First-principles data

formula & symmetry & theory & result \\
\hline
triclinic C₁₆H₁₅AgClN₃ & P-1 & r2SCAN+rVV10 & average QTAIM atomic volume of Ag 24.6 Å³; average QTAIM atomic volume of C 10.5 Å³; average QTAIM atomic volume of N 11.0 Å³; average QTAIM atomic volume of H 6.5 Å³; average QTAIM atomic volume of Cl 33.1 Å³ \\
orthorhombic CuSr₂N & Cmcm & r2SCAN & average QTAIM atomic volume of Sr 20.3 Å³; average QTAIM atomic volume of Cu 30.5 Å³; average QTAIM atomic volume of N 21.4 Å³ \\